Simulation summary

short-circuited Mo(110)/Pca2_1-Hf0.5Zr0.5O2(001)/Mo(110) heterostructure, 8 cation planes thick, ordered alloy, bcc Mo strained to fit the film, abrupt single-domain model, polarization counted from cubic fluorite, with 1/2 O removed and 1/2 N added for each outermost cation at its top interface, at the top electrode / PBEsol with a finer k-mesh on r²SCAN+rVV10 geometries (remark: the same calculation in r2SCAN+rVV10 missed its lab check; includes any change in the interface's bonding) / electron barrier change ΔΦn upon polarization switching (away from the electrode minus toward it) -0.02 eV